## Hf2 O8 Ti1 Zr1 (space group No. 21), +1.5% biaxial (001) strain at constant perpendicular cell length
r2SCAN results
remark: doubtful
harmonic average of the effective mass of holes over crystal directions: 3.218 mₑ

## MgCdSn2O6 (space group R3), +0.5% biaxial strain in the (0001) plane
PBEsol results
harmonic average of the effective mass of holes over crystal directions: 2.199 mₑ
E_strain: 0.529 meV per atom
half-trace of the in-plane stress tensor (compression negative): 1.636 GPa

## ZnCo2S4 (space group Fd-3m), -1.2% biaxial strain in the (110) plane
PBEsol results
remark: doubtful
harmonic average of the effective mass of holes over crystal directions: 1.940 mₑ

## hafnium orthosilicate (HfSiO4) (space group No. 3)
PBEsol results
remark: doubtful
harmonic average of the effective mass of holes over crystal directions: 2.984 mₑ

## β-quartz silicon dioxide, -1.2% (0001) biaxial strain
PBE results
remark: doubtful: the differences between the cells may be largely numerical noise or rounding
harmonic average of the effective mass of holes over crystal directions: 2.268 mₑ

## O8 Si3 Sn1 (space group No. 143)
PBE results
remark: doubtful
harmonic average of the effective mass of holes over crystal directions: 2.427 mₑ

## O4 Si1 Sn1 (space group No. 82), +0.5% (110) biaxial strain
PBEsol results
remark: doubtful
harmonic average of the effective mass of holes over crystal directions: 4.617 mₑ

## BaSrCaMgSn2O8 (space group P3m1)
PBE results
remark: doubtful
harmonic average of the effective mass of holes over crystal directions: 1.834 mₑ